According to TASK on r²SCAN geometries, hexagonal GaN (P63mc) with Ge substituting for 6.25% of the N atoms (2.7×10²¹ cm⁻³) (periodic neutral impurities, r2SCAN lattice of the undoped host, spin-orbit coupling neglected) (remark: not checked against measurements; the valence band edge is ill-defined) has a calculated mean energy of the lowest majority-spin Ge p level in the gap (above the valence band edge) of 0.480 eV, a calculated bottom of the lowest majority-spin Ge p level in the gap (above the valence band edge) of -0.170 eV, a calculated top of the lowest majority-spin Ge p level in the gap (above the valence band edge) of 0.880 eV, a filling of the lowest majority-spin Ge p level in the gap of 100 % and a share on Ge of the lowest majority-spin Ge p level in the gap of 30 %.